First-principles data

crystal  space group  case  theory  remark  result
TiCo₂Ni₃Al₄  #99  -  BLYP  -  near-Fermi-level density of states (DOS, window half-width ≈ 0.4 eV) 0.705 states/eV per atom
ScPdAuAg  #119  neutral Sc_Au, supercell of 32 atoms  PBEsol  -  near-Fermi-level density of states (DOS, window half-width ≈ 0.4 eV) 0.439 states/eV per atom
Mg₂CeSi₂  #123  -  HSE06  -  near-Fermi-level density of states (DOS, window half-width ≈ 0.4 eV) 0.265 states/eV per atom; spin polarization P close to the Fermi level 1.69 %; maximum site-projected spin moment 0.982 μ_B
Pt5NiAs  Pmmm  Pb substituting for As, 1 in 4  HSE06  doubtful: the run may have ended in a false, metastable or unconverged electronic or spin state  near-Fermi-level density of states (DOS, window half-width ≈ 0.4 eV) 0.365 states/eV per atom; maximum site-projected spin moment 1.598 μ_B